Simulation summary

1. RbPdF₆, (112̄0) slab, about 8 Å thick, orientation given in the ordered crystal's axes, with bromine in place of the outermost fluorine: HSE06 (remark: doubtful: the average over energy may be far from the value at the Fermi level itself, and can even change the other way) DOS near EF (about ±0.2 eV) 0.567 states/eV per atom
2. Mg₄Zr₅ (I4/mmm), neutral zirconium-site vacancy (next to 6 Mg and 6 Zr), 27-atom supercell, Zr-rich conditions: HSE06 (remark: doubtful: it includes the strain energy of another functional's geometry) defect formation enthalpy ΔHf 1.53 eV
3. Hf3Pb (Pm-3m): r2SCAN Hill-averaged Poisson ratio 0.306, longitudinal wave velocity of the polycrystalline aggregate 3.557 km/s, polycrystalline shear wave velocity 1.881 km/s, θD from the mean sound velocity 223.0 K
4. HfAgZn, (112̄0) slab, approximately 9 Å thick, with In on the outermost Ag sites: BEEF-vdW vacuum work function 4.48 eV
5. YPd₃Au₄ (Immm): HSE06 theoretical energy gap 0.00 eV
6. Hf₅TiRh₈In₂ (P2/m): PET-OMAD-S (machine-learned potential) ω_max(Γ) of the simulation cell 237.8 cm⁻¹, enthalpy of mixing ΔH_mix from the R3̄m end members Hf₃Rh₄In and Ti₃Rh₄In 2.805 meV atom⁻¹
7. Cu2SnCl6 (R-3): HSE06+D3 theoretical lowest direct bandgap 2.317 eV
8. TiIr₈(110) surface (I4/mmm), 5.7 Å thin film: PET-OMat-S (machine-learned potential) E_surf 2.60 J/m2
9. SrZr₂Pt₂ (I4/mmm), neutral native strontium interstitial, 25-site supercell, all Δμ = 0 relative to the elemental phases: r2SCAN defect formation enthalpy ΔHf 3.68 eV
10. Li₃VOF₅ (P1): PBEsol highest spin moment of any atom 0.758 μ_B
11. Sc5Pt4Sn (P4/mmm), (110) surface, 9.2 Å film: LDA DOS near EF (about ±0.2 eV) 0.520 states/eV per atom
12. ZrNbCN (P3m1), neutral niobium-site vacancy, 36-site supercell, all Δμ = 0 relative to the elemental phases: PBEsol defect formation enthalpy ΔHf 6.05 eV
13. Sn₃GeS₃Se₅ (P3m1), neutral tin on the sulfur site (site 1 of 3), cell size N_atoms = 48: HSE06 theoretical maximum bandgap in the neighbourhood of the Fermi energy 0.244 eV, theoretical E_LUMO − E_HOMO 0.000 eV
14. HfSnSSe₃, ultrathin sheet: PBEsol ionization potential (IP) 5.99 eV
15. CaMnAsH(100) surface (P4/nmm), 7.6 Å thin film: r2SCAN (remark: doubtful) vacuum work function 3.30 eV
16. Hf₃Ta₂NbC₆ (P1̄), neutral niobium on the hafnium site (site 1 of 2), cell size N_atoms = 24: MS-B86bl DOS near EF (about ±0.4 eV) 0.281 states/eV per atom
17. Nb₄NiAs (P4/mcc), tantalum substituting for niobium, site fraction 1/16: PBEsol ΔE_sub 0.01 eV
18. Li₂IrI₃Br₃ (P1): HSE06+D3(BJ) (remark: doubtful: a missing or small moment may come from starting with too little spin, or none) theoretical energy gap 0.00 eV
19. Sr₂Pd₄Ge₃Si (P4̄m2), copper substituting for palladium (site 3 of 3), site fraction 1/16: HSEsol DOS near EF (about ±0.4 eV) 0.378 states/eV per atom
20. Zr₂InAl (I4̄m2), titanium substituting for zirconium (site 1 of 2), site fraction 1/18: TM (remark: doubtful: it includes the strain energy of another functional's geometry) ΔE_sub 0.28 eV
21. Ti₃Nb₂VN₆ (Pmm2), bismuth substituting for niobium (site 1 of 2), site fraction 1/8: PBEsol ΔE_sub 7.22 eV
22. Mg₂CdO₃(010) surface (Cc), 5.0 Å thin film: HSE06 EA 2.95 eV
23. Sr₄Zn₃Si (Pmm2), neutral zinc-site vacancy (site 3 of 3), cell size N_atoms = 32: HSE06 DOS near EF (about ±0.4 eV) 0.595 states/eV per atom
24. Cs2GeAs2 (Ibam), Ba substituting for Cs, 12.5% Ba: PBEsol (remark: doubtful: the moment doesn't fit the electron count, so bands are partly filled on this k-mesh) net magnetic moment of the simulation cell (spin only) 0.665 μ_B, highest spin moment of any atom 0.040 μ_B
25. CaMg5Y4 (P4/mmm), neutral Y-on-Mg antisite (site 1 of 3), 40-atom cell, from the pure elements: HSE06 (remark: doubtful: it includes the strain energy of another functional's geometry) defect formation enthalpy ΔHf 1.02 eV
26. CaLaPd₄Ga₂ (P6̄m2): TM DOS near EF (about ±0.2 eV) 0.525 states/eV per atom
27. CaMgF₄(110) surface (C2/c), 9.6 Å thin film: LDA (remark: doubtful: it includes the strain energy of another functional's geometry) E_surf 0.91 J/m2
28. A15 V₃Ge, arsenic substituting for vanadium, site fraction 1/24: HISS DOS near EF (about ±0.4 eV) 0.461 states/eV per atom
29. wolframite-type ScTaO₄, hydrogen substituting for oxygen (next to 2 Sc and 1 Ta), site fraction 1/16: CAM-B3LYP theoretical E_LUMO − E_HOMO 4.820 eV, net magnetic moment of the simulation cell (spin only) 1 μ_B
30. CaAg6Ga4 (P-6m2), Zn substituting for Ga (10-fold site), 12.5% Zn: vdW-DF3-opt1 DOS near EF (about ±0.4 eV) 0.361 states/eV per atom
31. CaRhCoP₂(100) surface (I4̄m2), 7.8 Å thin film: PBEsol vacuum work function 4.20 eV
32. Ti₃Mn₅ (Im3̄m): mTASK DOS near EF (about ±0.4 eV) 0.674 states/eV per atom